First-principles data

Formula	Case	Theory	Remark	Effective coordination number of O	Mean bond length of O [Å]
non-polar orthorhombic (Pbcn) HfO2 with Al on 6.25% of the cation sites and Nb on 6.25% of the cation sites	clamped to the polar phase's (001) plane at -2% biaxial strain, in its own lowest orientation, one quasi-random Hf28Al2Nb2O64 cell	r2SCAN+rVV10	-	2.9	2.059
ZrO2:La,Mo (12.5 and 6.25 cat%, respectively) in the monoclinic P21/c phase	zero pressure, one Zr26La4Mo2O64 SQS	r2SCAN+rVV10	the monoclinic phase is strongly distorted	2.9	2.110
tetragonal (P42/nmc) ZrO2 with Ba on 3.12% of the cation sites and Mo on 3.12% of the cation sites	stress-free, one quasi-random Zr30BaMoO64 cell	r2SCAN+rVV10	-	3.1	2.130
zinc blende Zn0.67Mg0.33O doped with Ga on 4.17% of cation sites, charge-compensated by cation vacancies on 2.08% of cation sites	zero pressure, one Zn29Mg16Ga2O48 SQS	r2SCAN+rVV10	-	3.9	1.958
polar orthorhombic (Pca21) Hf0.5Zr0.5O2 with Ba on 3.12% of the cation sites and compensating vacancies on 1.56% of the O sites	clamped to the polar phase's (111) plane at -3% biaxial strain, in its own lowest orientation, one quasi-random Zr16Hf15BaO63 cell	r2SCAN+rVV10	-	3.3	2.115
polar orthorhombic (Pca21) ZrO2 with Zn on 6.25% of the cation sites and W on 6.25% of the cation sites	stress-free, one quasi-random Zr28Zn2W2O64 cell	r2SCAN+rVV10	-	3.3	2.119
(Ge, Ce):ZrO2, antipolar orthorhombic Pbca, Ge/(all cations) = 6.25%, Ce/(all cations) = 6.25%	zero pressure, one Zr28Ge2Ce2O64 SQS	r2SCAN+rVV10	-	3.3	2.134
polar orthorhombic (Pca21) Hf0.5Zr0.5O2 with Er on 6.25% of the cation sites and compensating vacancies on 1.56% of the O sites	clamped to the polar phase's (001) plane at -2% biaxial strain, in its own lowest orientation, one quasi-random Hf15Zr15Er2O63 cell	r2SCAN+rVV10	-	3.4	2.137
(Al, V):ZrO2, antipolar orthorhombic Pbca, Al/(all cations) = 3.12%, V/(all cations) = 3.12%	zero pressure, one Zr30AlVO64 SQS	r2SCAN+rVV10	-	3.4	2.126
B1-phase Zn0.67Mg0.33O with Sc occupying 4.17% of the cation sites and 2.08% of the cation sites vacant for charge compensation	zero pressure, one Zn29Mg16Sc2O48 SQS	r2SCAN+rVV10	-	5.8	2.116
monoclinic P21/c Hf0.75Zr0.25O2 with 6.25% cation-site Ca doping and 3.12% of O sites vacant for charge compensation	zero pressure, one Hf23Zr7Ca2O62 SQS	r2SCAN+rVV10	-	3.4	2.130
Ti-alloyed polar Pca2₁ Hf0.5Zr0.5O2 with Ti on 12.5% of cation sites	(001) film, -2% biaxial strain, one Hf14Zr14Ti4O64 SQS	r2SCAN+rVV10	-	3.4	2.101
HfO2:Al,Mo (6.25 and 3.12 cat%, respectively) in the monoclinic P21/c phase	zero pressure, one Hf29Al2MoO64 SQS	r2SCAN+rVV10	-	3.3	2.100